ωB97M-V/SMD//B3LYP-D4 predicts that the first transition state for Ti-O bond cleavage by F⁻ in the TiO₂ cluster model Ti(OH)₃-OTi(OH)₃ in water (1 further explicit water, etchant at 1 mol/L, a path on which the metal first binds the new group; at this point: Ti-F forms) has a Wiberg bond index (WBI) for the Ti-O bond to the departing group of 0.90, a charge of the central Ti in Knizia's intrinsic atomic orbital scheme of 1.51 e, an IAO partial charge of the leaving oxygen atom of -0.78 e and a forming-bond Ti–F Wiberg index of 0.09.

ωB97M-V/SMD//B3LYP-D4 gives the first intermediate in the aqueous cleavage of the Ti-O bond of Ti(OH)3-OTi(OH)3 (a cluster model of TiO2) by HF2⁻ (no further explicit waters, etchant at 1 mol/L, a path on which the metal first binds the new group; at this point: with the bond whole and a new group other than water on the metal) a Wiberg bond index (WBI) for the Ti-O bond to the departing group of 0.94, a charge of the central Ti in Knizia's intrinsic atomic orbital scheme of 1.54 e, an IAO partial charge of the leaving oxygen atom of -0.77 e and a Wiberg bond index of the newly formed Ti–F bond of 0.74.